gaseous SnMe3(NHtBu)⁺, doublet, cation of: (tert-butylamido)trimethyltin | ωB97X-D3(BJ) | zero-point vibrational energy 6.729 eV
gaseous Rh(Me-amd)⁺, doublet, cation of: (N,N'-dimethylacetamidinato)rhodium | ωB97X-D3(BJ) | zero-point vibrational energy 3.583 eV
gaseous WH5⁻, triplet, anion of: tungsten pentahydride | ωB97X-D3(BJ) | zero-point vibrational energy 0.734 eV | highest ν_harm 1923 1/cm
gaseous LuF2⁻, singlet, anion of: lutetium difluoride | ωB97X-D3(BJ) | zero-point vibrational energy 0.069 eV
gaseous WF4(OH)⁻, triplet, anion of: tetrafluoro(hydroxo)tungsten | ωB97X-D3(BJ) (remark: a ground state's spin is unsure) | zero-point vibrational energy 0.586 eV | harmonic frequency of the softest vibrational mode 98 1/cm | highest ν_harm 3758 1/cm
gaseous MgMeCl⁺, doublet, cation of: chloro(methyl)magnesium | ωB97X-D3(BJ) | zero-point vibrational energy 0.917 eV | harmonic frequency of the softest vibrational mode 38 1/cm | highest ν_harm 3226 1/cm
gaseous SiEtCl3, name: trichloro(ethyl)silane | ωB97X-D3(BJ) | zero-point vibrational energy 1.963 eV
gaseous ZrH2F2⁺, doublet, rearranged, cation of: difluorodihydridozirconium | ωB97X-D3(BJ) | zero-point vibrational energy 0.501 eV | harmonic frequency of the softest vibrational mode 83 1/cm | highest ν_harm 3833 1/cm
gaseous SrI2, name: strontium diiodide | ωB97X-D3(BJ) | zero-point vibrational energy 0.024 eV
gaseous OsH2⁺, quartet, cation of: osmium dihydride | ωB97X-D3(BJ) | zero-point vibrational energy 0.321 eV
gaseous SiH(CF3)⁻, doublet, anion of: hydrido(trifluoromethyl)silicon | ωB97X-D3(BJ) | zero-point vibrational energy 0.535 eV | harmonic frequency of the softest vibrational mode 192 1/cm | highest ν_harm 1965 1/cm
gaseous TiCp(NH2)2⁺, singlet, cation of: diamido(cyclopentadienyl)titanium | ωB97X-D3(BJ) | zero-point vibrational energy 3.710 eV
gaseous C2H4, name: ethylene | ωB97X-D3(BJ) | zero-point vibrational energy 1.398 eV | harmonic frequency of the softest vibrational mode 836 1/cm | highest ν_harm 3255 1/cm
gaseous ZnCl2(NHMe2)⁺, doublet, in loosely held pieces, cation of: dichloro(dimethylamine)zinc | ωB97X-D3(BJ) | zero-point vibrational energy 2.551 eV
gaseous SbH2(tBu), name: (tert-butyl)dihydridoantimony | ωB97X-D3(BJ) | zero-point vibrational energy 3.698 eV
gaseous SnH(NMe2)⁺, doublet, cation of: (dimethylamido)hydridotin | ωB97X-D3(BJ) | zero-point vibrational energy 2.336 eV
gaseous AlEt3, name: triethylaluminium | ωB97X-D3(BJ) | zero-point vibrational energy 5.287 eV
gaseous F3NO, name: trifluoramine oxide | ωB97X-D3(BJ) | zero-point vibrational energy 0.437 eV | harmonic frequency of the softest vibrational mode 420 1/cm | highest ν_harm 1769 1/cm
gaseous GaCl(NEtMe), name: chloro(ethylmethylamido)gallium | ωB97X-D3(BJ) | zero-point vibrational energy 3.049 eV
gaseous CoHCl2⁻, quartet, anion of: dichlorohydridocobalt | ωB97X-D3(BJ) | zero-point vibrational energy 0.194 eV
gaseous IrO2⁻, singlet, anion of: iridium dioxide | ωB97X-D3(BJ) | zero-point vibrational energy 0.138 eV
gaseous MoCpH⁻, sextet, anion of: (cyclopentadienyl)hydridomolybdenum | ωB97X-D3(BJ) | zero-point vibrational energy 2.359 eV
gaseous InMe(OEt)⁻, singlet, anion of: ethoxo(methyl)indium | ωB97X-D3(BJ) | zero-point vibrational energy 2.790 eV
gaseous TaOBr2⁺, singlet, cation of: dibromooxotantalum | ωB97X-D3(BJ) | zero-point vibrational energy 0.137 eV
gaseous IrF6, name: iridium hexafluoride | ωB97X-D3(BJ) | zero-point vibrational energy 0.411 eV | harmonic frequency of the softest vibrational mode 208 1/cm | highest ν_harm 747 1/cm
gaseous NbMe5⁻, doublet, anion of: pentamethylniobium | ωB97X-D3(BJ) | zero-point vibrational energy 4.675 eV
gaseous Mo(OH)3⁻, triplet, anion of: trihydroxomolybdenum | ωB97X-D3(BJ) | zero-point vibrational energy 1.057 eV | harmonic frequency of the softest vibrational mode 170 1/cm | highest ν_harm 3770 1/cm
gaseous Ta(NtBu)F, name: (tert-butylimido)fluorotantalum | ωB97X-D3(BJ) | zero-point vibrational energy 3.509 eV
gaseous BH2(OSiMe3)⁺, doublet, cation of: (trimethylsiloxy)borane | ωB97X-D3(BJ) | zero-point vibrational energy 3.662 eV
gaseous Mo(NtBu)(NH2)⁺, triplet, cation of: amido(tert-butylimido)molybdenum | ωB97X-D3(BJ) | zero-point vibrational energy 4.144 eV
gaseous TaCl3(NEtMe)⁻, singlet, anion of: trichloro(ethylmethylamido)tantalum | ωB97X-D3(BJ) (remark: a ground state's spin is unsure) | zero-point vibrational energy 3.082 eV
gaseous Pd(acac)⁻, singlet, anion of: (acetylacetonato)palladium | ωB97X-D3(BJ) | zero-point vibrational energy 3.014 eV